First-principles data

According to LDA, NbMoO4 (space group C2/m) (ε_biax = -2.4% in the (010) plane) has a theoretical band gap of 0.00 eV.
At the PET-OMAD-S (machine-learned potential) level, HgSiSb2 (space group R3m) (remark: without LO-TO splitting) shows a highest zone-center phonon of 328 cm-1.
According to PBE, AlNbRu2 (space group P4/mmm) (remark: without LO-TO splitting) has a highest zone-center phonon of 360 cm-1.
At the PBE level, Pb6SnS7 (space group R-3) shows an elastic constant C33 of 79.11 GPa, an elastic constant C44 of 43.85 GPa, a Poisson's ratio (Hill average) of 0.257, a longitudinal speed of sound in a polycrystal of 3.680 km/s, a transverse speed of sound in a polycrystal of 2.105 km/s and an elastic Debye temperature of 231.3 K.
According to CHGNet 0.3.0+D3(BJ) (machine-learned potential), α-LiAlO2 (space group R-3m) (+2.4% uniaxial strain along [1-100]) has an energy relative to the unstrained cell of 4.351 meV/atom and a uniaxial stress, positive in tension of 7.201 GPa.
According to PBEsol, IrCu (space group P-6m2) has a density of 16.27 g/cm³, a mean distance to the nearest neighbour of 2.632 Å, a lattice constant a of 2.653 Å, a lattice constant c of 4.282 Å and a mean distance from the Ir site to its 12 nearest neighbours of 2.643 Å.
At the HSE06 level, InScNP (space group P3m1) (ε_biax = +2.25% in the (0001) plane) shows a theoretical band gap of 1.80 eV.
According to HSE06@PBE, ordered In0.125Al0.875N (space group P4/mmm) has a theoretical smallest direct gap of 4.995 eV.